r2SCAN+U gives Na4NiTeO6 (space group P-1) an isochoric specific heat at 298 K of 0.633 J/(g K). r²SCAN gives BaGeB₂S₆ (space group P1) an isochoric specific heat at 298 K of 0.474 J/(g K). r²SCAN predicts that Cr₂MgAg₂O₈ (space group Amm2) has an isochoric specific heat at 298 K of 0.518 J/(g K). r2SCAN+U predicts that MnNi₃Mg₃O₈ (space group R3̄m) has an isochoric specific heat at 298 K of 0.649 J/(g K). r²SCAN predicts that DyLiSe₂ (space group R3̄m) has an isochoric specific heat at 298 K of 0.292 J/(g K). r²SCAN gives VCaNaO₄ (space group Cmcm) an isochoric specific heat at 298 K of 0.754 J/(g K). r²SCAN predicts that LaYAs₂O₈ (space group I4̄) has an isochoric specific heat at 298 K of 0.436 J/(g K). r²SCAN predicts that Ba₃Si₆O₁₂N₂ (space group P3̄) has an isochoric specific heat at 298 K of 0.469 J/(g K). r2SCAN+U predicts that Ni₅Ba₆O₁₅ (space group R32) has an isochoric specific heat at 298 K of 0.379 J/(g K). r2SCAN+rVV10 predicts that ZnTmCsSe₃ (space group Cmcm) has an isochoric specific heat at 298 K of 0.239 J/(g K). r2SCAN+rVV10 gives Hg₅TlCl₁₁ (space group C2/m) an isochoric specific heat at 298 K of 0.253 J/(g K). r2SCAN+U predicts that Ce₂BaO₄ (space group Pnma) has an isochoric specific heat at 298 K of 0.322 J/(g K). r²SCAN predicts that PdMgSr₃O₆ (space group R3̄c) has an isochoric specific heat at 298 K of 0.457 J/(g K). r²SCAN gives Ba3Al4O9 (space group P-1) an isochoric specific heat at 298 K of 0.438 J/(g K). r²SCAN gives Cu₂CaO₃ (space group Pmmn) an isochoric specific heat at 298 K of 0.567 J/(g K). r²SCAN gives InBa₂O₃Br (space group P4/nmm) an isochoric specific heat at 298 K of 0.303 J/(g K).